Calculated properties

* triclinic W3AgRh8 (P1), distant pair: rev-vdW-DF2 (remark: doubtful: it includes the strain energy of another functional's geometry) energy change ΔE on forming the pair from isolated defects 0.031 eV